Computed values

crystal	system	functional	remark	result
O_i in low-density a-InGaZnO4 (ρ = 5.24 g/cm³)	Fermi level at the conduction band minimum, against ½O2	HSE06	a learned potential made the glass; not checked against measurements, and a related check on crystals missed	formation energy spread (1σ) over sites at charge 0 0.19 eV; formation energy spread (1σ) over sites at charge -2 0.43 eV
an O vacancy near the interface of amorphous Al2O3 on β-Ga2O3(-201)	5.0 Å into the amorphous Al2O3 from interface 1, total charge +1, reaction: H in the O vacancy → the vacancy + H on a nearby anion	HSE06	one path at one site in one model; the reactants have a lower arrangement; not checked against measurements	forward reaction barrier 2.68 eV; energy of the final state relative to the initial state 2.03 eV